With DFT (r2SCAN), we obtain for a (110)-oriented surface of cubic cesium hexafluoroplatinate(IV) in Fm-3m, no. 225 (9.5 Å film) an ionization potential (IP) of 6.95 eV.
With HISS, we obtain for a (101)-oriented surface of α-cristobalite germanium dioxide (4.1 Å film) an ionization potential (IP) of 10.30 eV.
With hybrid DFT (HSE06), we obtain for a (010)-oriented surface of monoclinic HgZnSe2 in Cm, no. 8 (8.3 Å film) an ionization potential (IP) of 6.06 eV.
Calculations on a (100)-oriented surface of orthorhombic Mg3ZnO4 in Imm2, no. 44 (3.5 Å film) with DFT (r2SCAN) yield an ionization potential (IP) of 5.33 eV.